DFT results

Within RPBE//rev-vdW-DF2, the reaction Mo(CH2CHCHCH2)3* → Mo(CH2CHCHCH2)2(CH2CHCHCH)* + H* on Mo(110) precovered with 11.4 H per nm² (1.75 nm² cell) (remark: the barrier may be far too high, as the path may not begin at the reactant's lowest pose) is found to have a transition-state energy referenced to the vapor-phase reactant of 1.27 eV.

CH3OH* → CH2OH* + H* on Ru(10-15) precovered with 0.6 cymene nm⁻² (1.69 nm² cell, cymene: p-cymene) was studied in RPBE//rev-vdW-DF2 (remark: the search may have missed a lower arrangement of the layer; any barrier to entering the layer is left out), where its transition-state energy referenced to the vapor-phase reactant equals 0.38 eV.

Within rev-vdW-DF2, the reaction Al(CH3)2Cl* → Al(CH3)2* + Cl* on Al-terminated RuAl(100) precovered with 2.5 (EtCp) per nm² (slab cell with a surface area of 1.61 nm²) (remark: this method missed its lab check on clean surfaces' barriers; the saddle has no imaginary mode on a rigid slab; the layer rearranges into a higher form than its reference, and a lower one may exist; the search may have missed a lower arrangement of the layer; any barrier to entering the layer is left out) is found to have a transition-state energy referenced to the vapor-phase reactant of -0.46 eV.

I elimination from adsorbed SiH2I2 to adsorbed SiH2I on Si-terminated TaSi2(10-12) already carrying 6.5 I/nm² (slab cell with a surface area of 1.53 nm²) was studied in RPBE//rev-vdW-DF2 (remark: the barrier may be far too high, as the path may not begin at the reactant's lowest pose; the layer rearranges into a higher form than its reference, and a lower one may exist; the search may have missed a lower arrangement of the layer; any barrier to entering the layer is left out), where its transition-state energy referenced to the vapor-phase reactant equals 3.64 eV.

the reaction HI* → H* + I* on Rh(111) precovered with 2.5 Me-amd per nm² (1.57 nm² cell, Me-amd: N,N'-dimethylacetamidinate) was studied in rev-vdW-DF2 (remark: this method missed its lab check on clean surfaces' barriers; any barrier to entering the layer is left out; the saddle is mainly another motion than the bond's breaking), where its transition-state energy referenced to the vapor-phase reactant equals -0.74 eV.

Within RPBE//rev-vdW-DF2, the elementary step SiHCl3* → SiCl3* + H* on the Ni/Si-terminated NiSi(111) surface precovered by 1.9 Me-amd nm⁻² (1.54 nm² cell, Me-amd: N,N'-dimethylacetamidinate) (remark: the layer rearranges into a higher form than its reference, and a lower one may exist; the search may have missed a lower arrangement of the layer; any barrier to entering the layer is left out) is found to have a transition-state energy referenced to the vapor-phase reactant of 0.46 eV.

Within r2SCAN+rVV10//rev-vdW-DF2, the reaction MoH2Cp2* → MoH2(cyclo[CCHCHCHCH])(Cp)* + H* on Si-terminated tetragonal MoSi2(112) precovered with 7.3 H per nm² (1.65 nm² cell) (remark: the same calculation in rev-vdW-DF2 missed its lab check on clean surfaces' barriers) is found to have a transition-state energy referenced to the vapor-phase reactant of -0.39 eV.

the surface reaction AlH(CH3)2_ad → Al(CH3)2_ad + H_ad on Al-terminated Al3Ti(110) in the presence of 8.6 coadsorbed Br per nm² (slab cell with a surface area of 1.4 nm²) was studied in r2SCAN+rVV10//rev-vdW-DF2 (remark: the same calculation in rev-vdW-DF2 missed its lab check on clean surfaces' barriers; the layer has a lower arrangement that the search missed; the surface itself rearranges; counts from the reactant's rearranged layer; may include a further rebuilding of the surface; a lower path, on which other bonds change too, may exist; any barrier to entering the layer is left out), where its transition-state energy referenced to the vapor-phase reactant equals -0.53 eV.

Within r2SCAN+rVV10//rev-vdW-DF2, the reaction AlCl3* → AlCl2* + Cl* on Al/Ir-terminated IrAl(110) precovered with 15.6 Ir per nm² (1.02 nm² cell) (remark: the same calculation in rev-vdW-DF2 missed its lab check on clean surfaces' barriers) is found to have a transition-state energy referenced to the vapor-phase reactant of -2.28 eV.

the reaction TiCpCl3* → TiCl3* + (Cp)* on Si-terminated C54-TiSi2(111) precovered with 17.6 Ti per nm² (slab cell with a surface area of 1.36 nm²) was studied in optB88-vdW//rev-vdW-DF2 (remark: the same calculation in rev-vdW-DF2 missed its lab check on clean surfaces' barriers; DFT didn't follow the whole path), where its transition-state energy referenced to the vapor-phase reactant equals -3.92 eV.

the reaction IrCp(CO)2* → Ir(CO)2* + (Cp)* on Ir(111) precovered with 3.7 NH per nm² (slab cell with a surface area of 1.61 nm²) was studied in optB88-vdW//rev-vdW-DF2 (remark: the same calculation in rev-vdW-DF2 missed its lab check on clean surfaces' barriers; the layer has a lower arrangement that the search missed; the search may have missed a lower arrangement of the layer), where its transition-state energy referenced to the vapor-phase reactant equals -2.40 eV and its ΔE_a,app (covered − clean), with gas-phase reference states equals 0.61 eV.

Si2Cl6* dissociation to 2 SiCl3* on the Si termination of NbSi2(10-12), precovered with 16.9 Nb per nm² (slab cell with a surface area of 1.53 nm²) was studied in optB88-vdW//rev-vdW-DF2 (remark: the same calculation in rev-vdW-DF2 missed its lab check on clean surfaces' barriers; the surface itself rearranges; the layer rearranges into a lower form than its reference; the layer is metastable; only an estimate, as no saddle converged; a reactant or product has no intact minimum), where its transition-state energy referenced to the vapor-phase reactant equals -2.16 eV.